DFT results

| Crystal | Symmetry | System | Method | Remark | Result |
|---|---|---|---|---|---|
| CuSO4 | P21/m | sheet, 3 layers | rVV10 | not the ground state | largest spin moment on one atom 0.600 μB |
| Li6TaNbO8 | Pm, no. 6 | - | PBEsol | doubtful | electron effective mass 1.20 m_e |
| HgZn2O3 | Fdd2 | (010) surface, 10.2 Å film | r²SCAN+SOC | - | theoretical smallest direct gap 0.761 eV |
| MgY2Ni | P4/mmm, no. 123 | neutral point defect Mg_{Ni}, supercell of 32 atoms | r²SCAN+rVV10 | - | density of states within about 0.4 eV of the Fermi level 0.698 states/eV per atom |
| Mg2CdS3 (010) surface | Fdd2, no. 43 | film 12.1 angstroms in thickness | r2SCAN | - | ionization potential 6.60 eV |
| Al | - | (10-11) film, about 11 Å thick, with Co for the outermost Al | optB86b-vdW | - | work function 4.60 eV |
| Mg4MnPd5 (110) surface | P4/mmm, no. 123 | film 4.3 angstroms in thickness | r²SCAN+rVV10 | not the ground state | theoretical band gap 0.00 eV |
| Sr2IrO3 | - | (100) film, about 7 Å thick (on the ordered crystal's own axes), with Cu for the outermost Ir | r2SCAN | - | density of states within about 0.2 eV of the Fermi level 0.251 states/eV per atom |
| In2Ga4PAs5 | Cm, no. 8 | point defect Al_{In} (next to 2 As and 2 P), site fraction 1/6 | r2SCAN | - | substitution energy -0.56 eV |
| NaCu2H2Se2O10 | C2/m | neutral H vacancy, 34-atom cell | r2SCAN | - | net spin moment of the cell 1.001 μB; largest spin moment on one atom 0.337 μB |
| HMnCl3 | - | Cu substituting for Mn in a sheet, 1 in 6 | r2SCAN | not the ground state | theoretical widest gap near the Fermi level 2.644 eV; theoretical gap between filled and empty levels 0.208 eV |
| GaI2 (100) surface | C2, no. 5 | film 16.5 angstroms in thickness | r²SCAN+rVV10 | - | ionization potential 6.60 eV |
| HCuOF | P2_1/c, no. 14 | neutral point defect V_{F}, supercell of 32 atoms | TM | - | net spin moment of the cell 1 μB; largest spin moment on one atom 0.672 μB |
| MnFe4PtNi2 | Cm, no. 8 | - | PBEsol | - | longitudinal speed of sound in a polycrystal 5.031 km/s; transverse speed of sound in a polycrystal 2.375 km/s; elastic Debye temperature 348.7 K |
| SrIrSi | P4/nmm | - | PBEsol | - | lowest optical phonon at the zone centre (negative if imaginary) 102.7 cm⁻¹ |
| FrGaS2 | C2/c, no. 15 | - | HSE06 | - | theoretical band gap 4.02 eV |